Ru4CoNiAl6 (Cmmm), +1% (001) biaxial strain; GGA-PBEsol (remark: doubtful); electronic density of states near the Fermi level (within about 0.4 eV): 0.532 states/eV per atom; spin polarization P close to the Fermi level: -8.65 %; max. atomic spin moment m_s: 0.294 μB